Calculated properties

| formula | case | functional | remark | transition-state energy (relative to the separated reactants) [eV] | activation barrier (from the adsorbed state) [eV] |
|---|---|---|---|---|---|
| a-HfO2 with an OH site density of 6.7 sites/nm² | reaction [C4H9S]* + ZrCp(NMe2)3 → NMe2* + [C4H9S]Zr(C5H5)(NMe2)2 (ZrCp(NMe2)3 = (cyclopentadienyl)tris(dimethylamido)zirconium) at a full inhibitor layer of butanethiol (bound by BuSH + OH* → C4H9S* + H2O; 3.3 per nm²), lateral cell area: 1.19 nm² | HSE06-D3(BJ)//r2SCAN+rVV10 | not checked against measurements; from a constrained structure, not a true saddle; one patch of a glass that a learned potential made | 0.50 | 1.33 |